PBEsol predicts that a free-standing 2D crystal of Pt$_2$Se$_3$S (remark: doubtful: the cell and its end members may not have kept one structure) has an energy of mixing from PtS2 and PtSe2 as such sheets of 3.203 meV/atom.
PBE gives a free-standing 2D crystal of Pt$_4$Se$_3$S$_5$ (remark: doubtful: the cell and its end members may not have kept one structure) an energy of mixing from PtS2 and PtSe2 as such sheets of 4.454 meV/atom.
GFN1-xTB (tight binding) gives a sheet of Pt4Se5S3 (remark: doubtful: the cell and its end members may not have kept one structure) an energy of mixing from PtS2 and PtSe2 as such sheets of -9.626 meV/atom.
PET-OMat-S (machine-learned potential) gives a sheet of PtSeS (remark: doubtful: the cell and its end members may not have kept one structure) an energy of mixing from PtS2 and PtSe2 as such sheets of 8.455 meV/atom.